Relaxed structures from a DFT study of Co on Au's site at the 1/2⟨110⟩ 60° dislocation in Au (Fm-3m)

They can include metastable forms and reference structures, such as a clean host or a free molecule. Learned potentials proposed many of the starting structures, and made any amorphous part.

The defect in the dipole's cell (Au629Co, net moment 1.6 μB), relaxed in PBEsol with the first 426 atoms held:
630
Lattice="43.9403 0 -0.7218 1.2405 28.2963 0.7132 0 0 8.6613" pbc="T T T"
Au 36.045 0.956 -0.277
Au 20.598 1.246 -0.286
Au 27.482 3.318 -0.309
Au 32.586 3.256 -0.284
Au 22.343 3.484 -0.265
Au 42.462 10.467 -0.264
Au 44.093 12.923 -0.321
Au 37.706 3.279 -0.156
Au 29.203 5.614 -0.243
Au 34.266 5.583 -0.192
Au 24.117 5.735 -0.234
Au 30.933 7.942 -0.177
Au 25.957 8.037 -0.189
Au 40.888 8.031 -0.162
Au 37.557 10.347 -0.157
Au 39.202 12.779 -0.186
Au 40.848 15.215 -0.201
Au 42.473 17.647 -0.219
Au 41.219 1.049 -0.068
Au 39.33 5.637 -0.109
Au 35.922 7.942 -0.146
Au 42.842 3.41 -0.025
Au 3.418 10.666 0.269
Au 1.867 8.208 0.388
Au 1.799 15.387 0.369
Au 20.11 27.293 0.397
Au 40.818 26.998 0.543
Au 42.774 22.468 0.58
Au 0.494 5.775 0.713
Au 44.384 24.811 0.692
Au 2.457 1.239 0.805
Au 4.097 3.591 0.917
Au 7.662 1.351 1.085
Au 30.035 3.273 1.136
Au 18.012 1.334 1.193
Au 12.848 1.4 1.218
Au 35.143 3.259 1.212
Au 24.919 3.391 1.15
Au 19.751 3.582 1.217
Au 31.735 5.588 1.218
Au 26.666 5.664 1.198
Au 21.545 5.822 1.233
Au 5.761 5.899 1.224
Au 43.357 8.107 1.224
Au 40.011 10.398 1.245
Au 41.647 12.837 1.196
Au 43.294 15.285 1.17
Au 38.634 0.983 1.28
Au 9.334 3.659 1.262
Au 14.542 3.7 1.284
Au 36.798 5.597 1.295
Au 16.305 5.97 1.303
Au 33.429 7.931 1.283
Au 28.44 7.978 1.257
Au 38.409 7.977 1.301
Au 23.492 8.119 1.263
Au 18.646 8.322 1.307
Au 41.597 20.023 1.274
Au 43.805 1.14 1.448
Au 40.27 3.332 1.357
Au 41.872 5.698 1.374
Au 11.007 5.981 1.366
Au 9.122 8.33 1.445
Au 13.89 8.419 1.369
Au 20.42 10.669 1.357
Au 15.572 10.831 1.417
Au 10.721 10.801 1.496
Au 12.356 13.234 1.533
Au 17.24 13.196 1.471
Au 18.917 15.545 1.533
Au 4.005 22.616 1.545
Au 2.067 27.171 1.468
Au 5.866 10.718 1.619
Au 7.485 13.149 1.627
Au 9.132 15.587 1.625
Au 14.023 15.634 1.564
Au 10.79 18.008 1.618
Au 15.715 18.008 1.606
Au 7.477 20.34 1.625
Au 12.456 20.394 1.639
Au 9.081 22.722 1.625
Au 5.604 24.982 1.56
Au 7.237 27.334 1.633
Au 4.296 8.295 1.67
Au 4.246 15.476 1.737
Au 5.88 17.917 1.686
Au 2.531 20.204 1.712
Au 17.445 20.357 1.665
Au 14.144 22.739 1.703
Au 10.732 25.063 1.705
Au 0.971 10.565 1.813
Au 2.598 13.026 1.765
Au 0.98 17.745 1.847
Au 15.841 25.058 1.786
Au 12.407 27.382 1.825
Au 17.54 27.356 1.858
Au 41.772 24.726 1.986
Au 43.414 27.073 2.108
Au 1.488 3.501 2.22
Au 3.093 5.848 2.314
Au 5.052 1.319 2.366
Au 36.045 0.956 2.61
Au 20.598 1.246 2.601
Au 10.262 1.38 2.627
Au 27.482 3.318 2.578
Au 32.586 3.256 2.603
Au 22.343 3.484 2.622
Au 6.723 3.623 2.591
Au 29.203 5.614 2.644
Au 42.462 10.467 2.623
Au 44.093 12.923 2.566
Au 44.024 20.101 2.555
Au 15.429 1.388 2.66
Au 37.706 3.279 2.731
Au 11.938 3.695 2.737
Au 17.148 3.66 2.698
Au 34.266 5.583 2.695
Au 24.117 5.735 2.653
Au 18.942 5.908 2.709
Au 30.933 7.942 2.711
Au 35.922 7.942 2.741
Au 25.957 8.037 2.698
Au 40.888 8.031 2.725
Au 21.054 8.219 2.725
Au 37.557 10.347 2.73
Au 39.202 12.779 2.701
Au 40.848 15.215 2.687
Au 42.473 17.647 2.668
Au 41.219 1.049 2.819
Au 39.33 5.637 2.779
Au 8.383 5.939 2.796
Au 13.651 5.997 2.784
Au 11.514 8.386 2.846
Au 16.263 8.397 2.781
Au 17.998 10.77 2.828
Au 42.842 3.41 2.863
Au 13.146 10.839 2.897
Au 19.678 13.114 2.891
Au 14.798 13.238 2.943
Au 1.439 22.538 2.922
Au 3.031 24.902 2.941
Au 6.713 8.3 2.967
Au 8.297 10.752 2.992
Au 9.92 13.196 3.019
Au 11.576 15.624 3.033
Au 16.472 15.608 2.99
Au 18.173 17.963 3.049
Au 6.548 22.679 3.028
Au 4.653 27.264 2.984
Au 5.044 13.1 3.134
Au 6.69 15.538 3.118
Au 8.333 17.971 3.086
Au 13.252 18.023 3.052
Au 4.998 20.283 3.091
Au 9.963 20.378 3.069
Au 14.952 20.387 3.098
Au 11.613 22.74 3.112
Au 8.168 25.039 3.072
Au 3.418 10.666 3.156
Au 3.428 17.845 3.199
Au 16.676 22.719 3.165
Au 18.393 25.019 3.232
Au 13.289 25.069 3.204
Au 9.827 27.364 3.191
Au 1.867 8.208 3.275
Au 1.799 15.387 3.256
Au 20.11 27.293 3.284
Au 14.975 27.384 3.3
Au 40.818 26.998 3.43
Au 42.774 22.468 3.467
Au 0.494 5.775 3.6
Au 44.384 24.811 3.579
Au 2.457 1.239 3.692
Au 4.097 3.591 3.804
Au 7.662 1.351 3.972
Au 30.035 3.273 4.023
Au 24.919 3.391 4.037
Au 18.012 1.334 4.08
Au 12.848 1.4 4.105
Au 35.143 3.259 4.099
Au 19.751 3.582 4.104
Au 9.334 3.659 4.149
Au 31.735 5.588 4.105
Au 26.666 5.664 4.085
Au 21.545 5.822 4.12
Au 5.761 5.899 4.111
Au 28.44 7.978 4.144
Au 43.357 8.107 4.111
Au 40.011 10.398 4.132
Au 41.647 12.837 4.083
Au 43.294 15.285 4.057
Au 38.634 0.983 4.167
Au 40.27 3.332 4.244
Au 14.542 3.7 4.171
Au 36.798 5.597 4.182
Au 16.305 5.97 4.191
Au 33.429 7.931 4.17
Au 38.409 7.977 4.188
Au 23.492 8.119 4.15
Au 18.646 8.322 4.194
Au 20.42 10.669 4.245
Au 41.597 20.023 4.161
Au 43.805 1.14 4.335
Au 41.872 5.698 4.261
Au 11.007 5.981 4.253
Au 9.122 8.33 4.332
Au 13.89 8.419 4.257
Au 15.572 10.831 4.304
Au 10.721 10.801 4.383
Au 12.356 13.234 4.42
Au 17.24 13.196 4.358
Au 18.917 15.545 4.42
Au 4.005 22.616 4.433
Au 5.604 24.982 4.447
Au 2.067 27.171 4.355
Au 5.866 10.718 4.506
Au 7.485 13.149 4.514
Au 9.132 15.587 4.512
Au 14.023 15.634 4.451
Au 10.79 18.008 4.505
Au 15.715 18.008 4.493
Au 7.477 20.34 4.512
Au 12.456 20.394 4.526
Au 9.081 22.722 4.512
Au 7.237 27.334 4.52
Au 4.296 8.295 4.557
Au 4.246 15.476 4.624
Au 5.88 17.917 4.573
Au 2.531 20.204 4.599
Au 17.445 20.357 4.552
Au 14.144 22.739 4.59
Au 10.732 25.063 4.592
Au 0.971 10.565 4.7
Au 2.598 13.026 4.652
Au 0.98 17.745 4.734
Au 15.841 25.058 4.673
Au 12.407 27.382 4.712
Au 17.54 27.356 4.746
Au 41.772 24.726 4.873
Au 43.414 27.073 4.996
Au 1.488 3.501 5.107
Au 3.093 5.848 5.201
Au 5.052 1.319 5.253
Au 44.024 20.101 5.442
Au 36.045 0.956 5.497
Au 20.598 1.246 5.488
Au 10.262 1.38 5.514
Au 15.429 1.388 5.547
Au 27.482 3.318 5.465
Au 32.586 3.256 5.49
Au 22.343 3.484 5.51
Au 6.723 3.623 5.478
Au 29.203 5.614 5.531
Au 24.117 5.735 5.54
Au 42.462 10.467 5.51
Au 44.093 12.923 5.453
Au 37.706 3.279 5.618
Au 11.938 3.695 5.624
Au 17.148 3.66 5.586
Au 34.266 5.583 5.582
Au 18.942 5.908 5.596
Au 30.933 7.942 5.598
Au 35.922 7.942 5.628
Au 25.957 8.037 5.586
Au 40.888 8.031 5.612
Au 21.054 8.219 5.612
Au 37.557 10.347 5.617
Au 39.202 12.779 5.588
Au 40.848 15.215 5.574
Au 42.473 17.647 5.555
Au 41.219 1.049 5.706
Au 39.33 5.637 5.666
Au 8.383 5.94 5.683
Au 13.651 5.997 5.671
Au 11.514 8.386 5.733
Au 16.263 8.397 5.668
Au 17.998 10.77 5.715
Au 42.842 3.41 5.75
Au 13.145 10.839 5.784
Au 19.678 13.114 5.778
Au 14.798 13.238 5.83
Au 1.439 22.538 5.809
Au 3.031 24.902 5.828
Au 6.713 8.3 5.855
Au 8.297 10.752 5.879
Au 9.92 13.196 5.906
Au 11.576 15.624 5.92
Au 16.472 15.608 5.877
Au 13.252 18.023 5.939
Au 18.173 17.963 5.936
Au 6.548 22.679 5.916
Au 4.653 27.264 5.871
Au 3.418 10.666 6.043
Au 5.044 13.1 6.021
Au 6.69 15.538 6.005
Au 8.333 17.971 5.973
Au 4.998 20.283 5.978
Au 9.963 20.378 5.956
Au 14.952 20.387 5.985
Au 11.613 22.74 5.999
Au 8.168 25.039 5.959
Au 1.799 15.387 6.143
Au 3.428 17.845 6.086
Au 16.676 22.719 6.052
Au 18.393 25.019 6.119
Au 13.289 25.069 6.091
Au 9.827 27.364 6.078
Au 1.867 8.208 6.162
Au 20.11 27.293 6.171
Au 14.975 27.384 6.187
Au 40.818 26.998 6.317
Au 42.774 22.468 6.354
Au 0.494 5.775 6.487
Au 44.384 24.811 6.466
Au 2.457 1.239 6.579
Au 4.097 3.591 6.692
Au 7.662 1.351 6.859
Au 30.035 3.273 6.91
Au 24.919 3.391 6.925
Au 43.294 15.285 6.944
Au 18.012 1.334 6.968
Au 12.848 1.4 6.992
Au 35.143 3.259 6.987
Au 19.751 3.582 6.991
Au 9.334 3.659 7.037
Au 31.735 5.588 6.992
Au 26.666 5.664 6.973
Au 21.545 5.822 7.007
Au 5.761 5.899 6.998
Au 28.44 7.978 7.031
Au 23.492 8.119 7.038
Au 43.357 8.107 6.999
Au 40.011 10.398 7.019
Au 41.647 12.837 6.971
Au 41.597 20.023 7.048
Au 38.634 0.983 7.053
Au 40.27 3.332 7.131
Au 14.542 3.7 7.058
Au 36.798 5.597 7.069
Au 41.872 5.698 7.149
Au 11.007 5.981 7.14
Au 16.305 5.97 7.078
Au 33.429 7.931 7.057
Au 38.409 7.977 7.075
Au 18.646 8.322 7.081
Au 13.89 8.419 7.144
Au 20.42 10.669 7.131
Au 43.805 1.14 7.223
Au 9.122 8.33 7.219
Au 15.572 10.831 7.191
Au 17.24 13.196 7.245
Au 2.067 27.171 7.242
Au 10.721 10.801 7.27
Au 12.356 13.234 7.307
Au 18.917 15.545 7.307
Au 14.023 15.634 7.338
Au 4.005 22.616 7.32
Au 5.604 24.982 7.334
Au 4.296 8.295 7.444
Au 5.866 10.718 7.393
Au 7.485 13.149 7.402
Au 9.132 15.587 7.399
Au 10.79 18.008 7.392
Au 15.715 18.008 7.38
Au 7.477 20.34 7.399
Au 12.456 20.394 7.413
Au 17.445 20.357 7.439
Au 9.081 22.722 7.399
Au 7.237 27.334 7.407
Au 2.598 13.026 7.539
Au 4.246 15.476 7.511
Au 5.88 17.917 7.461
Au 2.531 20.204 7.486
Au 14.144 22.739 7.477
Au 10.732 25.063 7.479
Au 0.971 10.565 7.586
Au 0.98 17.745 7.621
Au 15.841 25.058 7.56
Au 12.407 27.382 7.599
Au 17.54 27.356 7.633
Au 41.772 24.726 7.76
Au 43.414 27.073 7.883
Au 1.488 3.502 7.994
Au 5.052 1.319 8.14
Au 3.093 5.848 8.088
Au 44.024 20.101 8.33
Au 10.262 1.38 8.401
Au 15.429 1.388 8.434
Au 6.723 3.623 8.365
Au 11.938 3.695 8.511
Au 17.148 3.66 8.472
Au 18.942 5.908 8.483
Au 21.054 8.219 8.499
Au 8.383 5.939 8.569
Au 13.651 5.997 8.558
Au 11.514 8.386 8.62
Au 16.263 8.397 8.555
Au 17.998 10.77 8.602
Au 6.713 8.3 8.741
Au 13.146 10.839 8.671
Au 19.678 13.114 8.665
Au 14.798 13.238 8.717
Au 1.439 22.538 8.695
Au 3.031 24.902 8.715
Au 8.297 10.752 8.766
Au 9.92 13.196 8.793
Au 11.576 15.624 8.807
Au 16.472 15.608 8.764
Au 13.252 18.023 8.826
Au 18.173 17.963 8.823
Au 9.963 20.378 8.843
Au 6.548 22.679 8.802
Au 8.168 25.039 8.846
Au 4.653 27.264 8.757
Au 5.044 13.1 8.908
Au 6.69 15.538 8.892
Au 8.333 17.971 8.86
Au 4.998 20.283 8.865
Au 14.952 20.387 8.872
Au 11.613 22.74 8.886
Au 16.676 22.719 8.939
Au 3.428 17.845 8.973
Au 18.393 25.019 9.006
Au 13.289 25.069 8.977
Au 9.827 27.364 8.965
Au 14.975 27.384 9.074
Au 30.895 0.94 -0.378
Au 25.768 1.041 -0.359
Au 32.637 10.306 -0.127
Au 27.72 10.38 -0.125
Au 29.421 12.738 -0.063
Au 34.315 12.701 -0.104
Au 35.973 15.126 -0.089
Au 37.594 17.571 -0.059
Au 24.544 12.905 -0.035
Au 31.094 15.109 -0.012
Au 26.226 15.26 0.037
Au 32.757 17.487 0.032
Au 39.17 20.022 -0.027
Au 21.356 15.456 0.075
Au 27.926 17.638 0.098
Au 23.061 17.799 0.145
Co 29.642 19.888 0.144
Au 34.348 19.941 0.088
Au 32.22 22.346 0.145
Au 37.488 22.38 0.128
Au 24.878 20.137 0.195
Au 19.938 20.302 0.223
Au 26.914 22.45 0.212
Au 28.74 24.634 0.222
Au 33.924 24.631 0.19
Au 21.758 22.605 0.27
Au 39.147 24.696 0.32
Au 23.529 24.862 0.302
Au 30.439 26.932 0.265
Au 35.603 26.94 0.293
Au 25.28 27.096 0.322
Au 33.463 0.94 1.094
Au 28.332 0.974 1.066
Au 23.187 1.141 1.117
Au 30.175 10.329 1.318
Au 35.099 10.314 1.308
Au 25.276 10.459 1.323
Au 36.76 12.734 1.305
Au 38.408 15.171 1.305
Au 40.024 17.602 1.317
Au 31.868 12.702 1.363
Au 26.979 12.81 1.391
Au 22.111 13.009 1.426
Au 33.536 15.094 1.398
Au 35.173 17.525 1.437
Au 28.656 15.17 1.453
Au 23.789 15.35 1.5
Au 30.318 17.552 1.494
Au 31.932 19.925 1.519
Au 36.751 19.992 1.492
Au 25.488 17.694 1.567
Au 20.623 17.892 1.6
Au 27.329 20.04 1.577
Au 29.566 22.252 1.568
Au 34.865 22.345 1.564
Au 31.305 24.607 1.647
Au 22.417 20.226 1.658
Au 40.108 22.417 1.683
Au 24.323 22.524 1.691
Au 19.212 22.672 1.725
Au 36.535 24.662 1.659
Au 26.123 24.76 1.708
Au 33.012 26.918 1.706
Au 27.869 26.987 1.73
Au 20.954 24.951 1.775
Au 38.206 26.968 1.828
Au 22.691 27.201 1.807
Au 30.895 0.941 2.508
Au 25.767 1.043 2.528
Au 32.637 10.306 2.76
Au 27.72 10.379 2.761
Au 22.844 10.558 2.78
Au 29.42 12.738 2.82
Au 34.315 12.702 2.783
Au 35.972 15.127 2.8
Au 37.593 17.572 2.83
Au 24.542 12.898 2.851
Au 31.092 15.111 2.868
Au 26.216 15.235 2.922
Au 32.739 17.503 2.914
Au 39.171 20.022 2.859
Au 21.355 15.456 2.962
Au 27.894 17.567 2.989
Au 23.059 17.797 3.031
Au 29.639 19.902 3.008
Au 34.344 19.941 2.964
Au 32.219 22.322 3.033
Au 37.486 22.379 3.016
Au 24.874 20.132 3.074
Au 19.936 20.301 3.11
Au 26.927 22.422 3.098
Au 28.732 24.636 3.1
Au 33.925 24.626 3.076
Au 21.758 22.604 3.158
Au 39.146 24.696 3.208
Au 23.53 24.86 3.19
Au 30.436 26.933 3.152
Au 35.603 26.939 3.18
Au 25.281 27.093 3.211
Au 33.463 0.94 3.981
Au 28.332 0.973 3.953
Au 23.187 1.142 4.004
Au 30.175 10.327 4.204
Au 35.099 10.315 4.196
Au 25.275 10.455 4.211
Au 31.867 12.701 4.249
Au 36.76 12.733 4.192
Au 38.408 15.17 4.192
Au 40.025 17.603 4.204
Au 26.977 12.797 4.28
Au 22.11 13.008 4.314
Au 28.653 15.138 4.345
Au 33.531 15.1 4.282
Au 35.162 17.529 4.322
Au 23.786 15.346 4.389
Au 30.32 17.492 4.402
Au 31.991 19.905 4.45
Au 36.75 19.991 4.378
Au 25.476 17.685 4.457
Au 20.624 17.891 4.488
Au 27.27 20.016 4.498
Au 22.416 20.225 4.546
Au 29.564 22.328 4.5
Au 34.861 22.337 4.451
Au 31.318 24.614 4.528
Au 36.532 24.66 4.546
Au 40.109 22.417 4.57
Au 24.326 22.517 4.576
Au 19.211 22.672 4.611
Au 26.129 24.753 4.592
Au 33.015 26.921 4.592
Au 27.867 26.988 4.619
Au 20.953 24.951 4.661
Au 38.205 26.967 4.715
Au 22.69 27.202 4.694
Au 30.894 0.941 5.396
Au 25.768 1.042 5.417
Au 32.637 10.305 5.647
Au 27.719 10.376 5.65
Au 22.844 10.558 5.668
Au 29.421 12.73 5.712
Au 34.314 12.703 5.669
Au 24.542 12.898 5.74
Au 35.971 15.128 5.684
Au 37.592 17.572 5.713
Au 39.17 20.022 5.747
Au 31.093 15.101 5.766
Au 26.217 15.235 5.813
Au 21.356 15.456 5.85
Au 32.74 17.496 5.814
Au 27.896 17.568 5.872
Au 23.061 17.799 5.922
Au 29.635 19.908 5.933
Au 34.347 19.94 5.874
Au 32.219 22.323 5.919
Au 37.486 22.379 5.901
Au 24.879 20.135 5.979
Au 19.937 20.302 5.998
Au 26.924 22.424 5.983
Au 21.758 22.604 6.044
Au 28.733 24.632 6.005
Au 33.924 24.627 5.964
Au 30.435 26.932 6.038
Au 39.146 24.695 6.094
Au 23.53 24.861 6.074
Au 35.603 26.939 6.067
Au 25.28 27.095 6.095
Au 28.333 0.973 6.84
Au 33.463 0.94 6.868
Au 23.187 1.142 6.891
Au 30.175 10.327 7.093
Au 35.099 10.315 7.082
Au 25.276 10.457 7.099
Au 31.868 12.699 7.138
Au 36.759 12.734 7.078
Au 38.407 15.171 7.078
Au 40.024 17.603 7.091
Au 26.979 12.805 7.169
Au 22.112 13.01 7.201
Au 33.536 15.094 7.17
Au 28.655 15.158 7.236
Au 35.173 17.524 7.207
Au 23.79 15.352 7.277
Au 30.319 17.537 7.31
Au 25.491 17.699 7.347
Au 36.752 19.992 7.266
Au 34.864 22.344 7.338
Au 20.623 17.892 7.375
Au 31.933 19.925 7.38
Au 27.336 20.053 7.422
Au 22.419 20.227 7.433
Au 29.561 22.25 7.427
Au 31.305 24.608 7.411
Au 36.534 24.661 7.433
Au 40.108 22.417 7.457
Au 24.323 22.525 7.463
Au 19.212 22.672 7.498
Au 26.122 24.762 7.476
Au 20.954 24.951 7.548
Au 33.012 26.919 7.479
Au 27.87 26.985 7.505
Au 38.206 26.968 7.602
Au 22.69 27.202 7.581
Au 22.845 10.559 8.555
